First-principles data

r2SCAN+rVV10 run on monoclinic TaNaCl₆ (space group P2₁/c, #14) finished: mean atoms-in-molecules (AIM) basin volume for Na = 9.2 Å3, mean atoms-in-molecules (AIM) basin volume for Ta = 10.8 Å3, mean atoms-in-molecules (AIM) basin volume for Cl = 30.1 Å3
DFT (r2SCAN) run on rhombohedral Re₆P₁₃ (space group R-3, #148) finished: mean atoms-in-molecules (AIM) basin volume for Re = 14.7 Å3, mean atoms-in-molecules (AIM) basin volume for P = 16.1 Å3
r2SCAN+U run on Li2NiNpO6 (space group P1) finished: mean atoms-in-molecules (AIM) basin volume for Li = 3.0 Å3, mean atoms-in-molecules (AIM) basin volume for Ni = 7.8 Å3, mean atoms-in-molecules (AIM) basin volume for Np = 13.0 Å3, mean atoms-in-molecules (AIM) basin volume for O = 13.0 Å3
r2SCAN+rVV10 run on tetragonal HgNa₄Br₄ (space group I4/m, #87) finished: mean atoms-in-molecules (AIM) basin volume for Na = 9.6 Å3, mean atoms-in-molecules (AIM) basin volume for Hg = 49.1 Å3, mean atoms-in-molecules (AIM) basin volume for Br = 44.3 Å3
r2SCAN+rVV10 run on monoclinic Sn₃Ag₂Te₄ (space group C2/m, #12) finished: mean atoms-in-molecules (AIM) basin volume for Ag = 21.2 Å3, mean atoms-in-molecules (AIM) basin volume for Sn = 26.1 Å3, mean atoms-in-molecules (AIM) basin volume for Te = 34.9 Å3
r2SCAN+rVV10 run on tetragonal WNbCu₆Te₈ (space group P-4m2, #115) finished: mean atoms-in-molecules (AIM) basin volume for Cu = 15.6 Å3, mean atoms-in-molecules (AIM) basin volume for Nb = 15.9 Å3, mean atoms-in-molecules (AIM) basin volume for W = 18.4 Å3, mean atoms-in-molecules (AIM) basin volume for Te = 34.7 Å3
DFT (r2SCAN) run on Y2InGa (space group P4/mmm) finished: mean atoms-in-molecules (AIM) basin volume for Y = 17.9 Å3, mean atoms-in-molecules (AIM) basin volume for In = 33.2 Å3, mean atoms-in-molecules (AIM) basin volume for Ga = 29.0 Å3
DFT (r2SCAN) run on tetragonal AmAl₂AcO₆ (space group P4₂/ncm, #138) finished: mean atoms-in-molecules (AIM) basin volume for Al = 3.1 Å3, mean atoms-in-molecules (AIM) basin volume for Ac = 18.1 Å3, mean atoms-in-molecules (AIM) basin volume for Am = 16.6 Å3, mean atoms-in-molecules (AIM) basin volume for O = 11.6 Å3